{"compound": "cubic C", "space_group": "Fd-3m, No. 227", "system": "substitutional Pt atom (PtC), net charge: +1, unpaired electrons: 1", "method": "r²SCAN + T-matrix", "remark": "not checked against measurements; leaves out scattering by the defect's spin or reorientation; rough, as its electronic state depends on the k-points; the force constants are rough", "ν_res for phonon scattering [THz]": 3.9}
{"compound": "β-SiC", "system": "Zr-for-C substitution (ZrC), neutral, Zr relaxed off-center, resembling a vacancy-interstitial pair", "method": "HSE06 (partly with r²SCAN force constants) + T-matrix", "remark": "not checked against measurements; from a small supercell, whose images affect the defect strongly", "ν_res for phonon scattering [THz]": 3.3}
{"compound": "Si", "system": "N interstitial defect (N_{i}), charge state +1", "method": "r²SCAN + T-matrix", "remark": "not checked against measurements; rough, as an atom is too loosely held to be harmonic", "ν_res for phonon scattering [THz]": 2.1}